DFT results

Cr3Pt intermetallic (space group Pm-3n), (111) surface plane, terminated by 3 Cr, with Pt beneath
functional: r2SCAN meta-GGA
work function: 3.95 eV

Mg5TiZn6 intermetallic (space group Cmmm), (001) surface plane, terminated by 3 Mg, with 3 Zn beneath
functional: r2SCAN meta-GGA
work function: 3.55 eV

V2C (space group Pnma), (101) surface, ending in V over V and V
functional: r2SCAN meta-GGA
work function: 3.80 eV

rhombohedral perovskite LaNiO3 (0001) surface, LaO3-terminated, with Ni beneath
functional: r2SCAN meta-GGA
work function: 4.94 eV

Sr2Ca3Ag2 (space group C2/m), (100) surface, ending in half a plane of Ca over Ca and SrAg
functional: r2SCAN meta-GGA
work function: 2.77 eV

CuAu-type IrNb (001) surface, Nb-terminated, with Ir beneath
functional: r2SCAN meta-GGA
work function: 4.77 eV

cerium gold silicide CeAu4Si2 (space group Cmmm), (001) surface plane, terminated by half a layer of CeAu2, with Au2Si2 beneath
functional: r2SCAN meta-GGA
work function: 4.22 eV

YMgAu4 intermetallic (space group C2/m), (001) surface plane, Mg-terminated, with Au beneath
functional: r2SCAN meta-GGA
work function: 3.31 eV

scandium hafnium phosphide Sc2HfP3 (space group C2/m), (10-1) surface plane, Sc2HfP3-terminated, with Sc2HfP3 beneath
functional: r2SCAN meta-GGA
work function: 3.78 eV

HfSe (space group P-6m2), (10-10) surface, ending in Hf over Se
functional: r2SCAN meta-GGA
work function: 4.56 eV

barium rhodium oxide Ba4RhO6 (space group R-3c), (10-11) surface plane, terminated by half a layer of Rh, with 2 O beneath
functional: r2SCAN meta-GGA
work function: 3.65 eV

Cr5S8 (space group C2/m), (20-1) surface, ending in 3 S over S
functional: r2SCAN meta-GGA
work function: 6.57 eV

zirconium cobalt antimonide Zr5CoSb3 (space group P6_3/mcm), (0001) surface plane, Zr3Sb3-terminated, with Zr2Co beneath
functional: r2SCAN meta-GGA
work function: 3.94 eV

BrLa5Sb3 (0001) surface (space group P6_3/mcm), La2Br-terminated, with La3Sb3 beneath
functional: r2SCAN+rVV10
work function: 2.50 eV

ScNi5 intermetallic (space group P6/mmm), (10-11) surface plane, terminated by half a layer of Ni, with Ni and Ni beneath
functional: r2SCAN meta-GGA
work function: 4.29 eV

scandium rhodium carbide Sc3RhC4 (space group C2/m), (001) surface plane, terminated by 2 C, with 2 Sc, 2 C and Rh beneath
functional: r2SCAN meta-GGA
work function: 2.84 eV